At the rev-vdW-DF2 level, the reaction N2H4* → 2 NH2* on Mo(110) precovered with 2.7 N(CH3)2 per nm² (1.12 nm² cell) shows a breaking N–N bond length in the transition state of 1.74 Å, an imaginary frequency of the transition state (magnitude, rigid slab) of 554 1/cm, a net Bader charge of the adsorbate at the transition state of -0.22 e and a ZPVE correction to the forward barrier height of -0.08 eV.